First-principles data

Calculations on ScGaO3 (R3c) (ε_[0001] = -3%, uniaxial) with GW (G0W0@PBE) yield a theoretical smallest direct gap of 5.661 eV. Calculations on LiAgClBr (P4/mmm) (biaxially strained by +2.4% in the (100) plane) with PBE0@PBE yield a theoretical smallest direct gap of 4.908 eV. Calculations on ordered Hf0.25Zr0.75S2 (P-4m2) (at a pressure of 3 GPa) with GFN1-xTB (tight binding) yield a volume of 20 Å³/atom. With PBEsol, we obtain for HfZr2CrN4 (C2/m) (using the HfZr2TiN4 cell parameters) a magnetic moment of 0.1 μB/atom. With r²SCAN+D3(BJ)-ATM+SOC, we obtain for LaThW2B8 (Amm2) (biaxially strained by +0.75% in the (001) plane) a density of states within about 0.4 eV of the Fermi level of 0.239 states/eV per atom, an energy relative to the unstrained cell of 2.032 meV/atom and a mean in-plane stress, positive in tension of 3.625 GPa. With PBEsol, we obtain for NaCl-type tin selenide a shear modulus (Hill average) of 29.61 GPa, a Young's modulus (Hill average) of 75.39 GPa, an elastic constant C11 of 144.7 GPa, an elastic constant C12 of 10.70 GPa, an elastic constant C44 of 15.91 GPa and a Poisson's ratio (Hill average) of 0.273. In the lab, SnSe (Pnma) shows a shear modulus of 9.7 GPa (ultrasonic pulse echo) and a Poisson's ratio of 0.37 (ultrasonic pulse echo). In the lab, SnSe (α, Pnma) shows a Young's modulus of 39 GPa. Calculations on RbAu3BrICl2 (P4/mmm) with WC yield a density of states within about 0.2 eV of the Fermi level of 0.251 states/eV per atom. Calculations on NaSb2NbO6 (P4mm) (at a pressure of 1 GPa) with rev-vdW-DF2 yield an electron effective mass of 0.55 m_e. Calculations on LuDyNi12P7 (P-6) with PBE yield a lattice constant a of 9.010 Å and a lattice constant c of 3.666 Å. Calculations on ordered Sn0.5Si2.5Ge2C (Pm) with PBEsol yield a volume of 18 Å³/atom. With PBEsol, we obtain for CoMnO3 (R-3) (-3% uniaxial strain along [0001]) a volume of 9 Å³/atom. With PBEsol, we obtain for beta-Mg3As2 (P-3m1) a hole mass (harmonic mean over directions) of 0.166 m_e.